Computed values

When the reaction O-H* + Ta(NMe2)5 → O-Ta(NMe2)4* + HNMe2 (first ligand exchange) on amorphous SiO2 with 4.1 OH per nm² (1.45 nm² cell) is calculated with r²SCAN+rVV10 (remark: one patch of a glass that a learned potential made), the highest occupied level of the slab (before the step, relative to vacuum) is -8.14 eV, the lowest unoccupied level of the slab (before the step, relative to vacuum) is -1.94 eV and the change in the cell's outward dipole (at the transition state, from the surface before the step) is 0.92 e Å.
When the etch step (*Si)Si(OH)3 + H2O(g) → *SiH + Si(OH)4(g) (H2O breaking the last Si-Si back bond; once the site has reacted with 2 H2O) on Si(110):H (1 H per top Si) (1.25 nm² surface cell) is calculated with r²SCAN+rVV10 (remark: its k-points omit Γ, so the gap may be too wide), the highest occupied level of the slab (before the step, relative to vacuum) is -5.21 eV and the lowest unoccupied level of the slab (before the step, relative to vacuum) is -3.14 eV.
We ran r²SCAN+rVV10 on the etch step (*Ge)(*Si)(*SiF)GeF + H(g) → (*Si)(*SiF)GeHF + *Ge• (H• breaking the Ge-Ge back bond) on Si0.5Ge0.5(100)-(2×1), with one F on each dimer atom (at a site with one Ge that starts bonded to F at 1.75, Si at 2.40, Si at 2.47 and Ge at 2.43 Å, whose 2.43 Å bond breaks, 1.22 nm² cell) (remark: its k-points omit Γ, so the gap may be too wide; one random arrangement of the alloy) and found that its highest occupied level of the slab (before the step, relative to vacuum) is -7.05 eV and its lowest unoccupied level of the slab (before the step, relative to vacuum) is -5.64 eV.
We ran r²SCAN+rVV10 on the reaction N-SiI3* + NH3 → N-SiI2(NH2)* + HI (co-reactant's ligand exchange; following N-H* + SiI4 → N-SiI3* + HI; the grafted Si is bonded to one NH of the surface) on β-Si3N4(0001) with 6.0 NH2 and 6.0 NH per nm² (1.50 nm² cell) and found that its highest occupied level of the slab (before the step, relative to vacuum) is -4.91 eV, its lowest unoccupied level of the slab (before the step, relative to vacuum) is -2.58 eV, its highest occupied level of the slab (after the step, with any gaseous product gone, relative to vacuum) is -4.93 eV and its lowest unoccupied level of the slab (after the step, with any gaseous product gone, relative to vacuum) is -1.61 eV.